Au diffusion along the Σ5(210)[001] STGB in fcc Cu was studied in RPBE (remark: the same calculation in r2SCAN missed its lab check), where its segregation energy relative to the most stable site in bulk Cu (negative = favourable) equals -0.47 eV.